Computed values

formula  space group  case  theory  remark  result
(1 1 0) ordered Ga$_{0.5}$Al$_{0.5}$Bi surface  I$\bar{4}$2d, #122  thickness t = 4.5 Å  DFT-r2SCAN  -  ionization potential 4.69 eV
PdNiSn4  P4/mmm  (101) surface, 11.0 Å film  DFT-r2SCAN  -  surface energy 0.60 J/m2
yttrium tin carbide Y$_{2}$SnC  R$\bar{3}$m, #166  -  DFT (LDA)  doubtful: it includes the strain energy of another functional's geometry  formation energy -0.57 eV/atom
silver hafnium chloride Ag$_{2}$HfCl$_{6}$  P$\bar{3}$1m, #162  -  HSE06+D3  -  volume 26.3 Å³/atom